Simulation summary

[r2SCAN meta-GGA] La2Ni3Zn (space group #69) (remark: the magnetic order is undecided): total magnetic moment per atom = 0.0 μB/atom